Calculated properties

| compound | space group | case | theory | result |
|---|---|---|---|---|
| SrAl2S4 | Cccm | on the lattice of SrAl2Se4 | DFT (r2SCAN) | mean nearest-neighbour (NN) spacing 2.440 Å; average S-site bond length (2 nearest neighbors) 2.299 Å |
| tetragonal Au3GaBi2 | I4/mmm, tetragonal | on the lattice of Au3SnBi2 | DFT (r2SCAN) | mean nearest-neighbour (NN) spacing 2.769 Å; average Ga-site bond length (6 nearest neighbors) 2.819 Å |
| scheelite LuVO4 | - | +2.4% biaxial strain in the (110) plane, other dimensions held | DFT (r2SCAN) | mean nearest-neighbour (NN) spacing 1.829 Å; shortest V nearest-neighbour distance 1.729 Å; longest V–X distance (X = first-shell neighbor) 1.738 Å |
| SrScGa | P4/nmm | on the lattice of SrScSn | DFT-PBEsol | mean nearest-neighbour (NN) spacing 3.098 Å; average Ga-site bond length (4 nearest neighbors) 2.861 Å |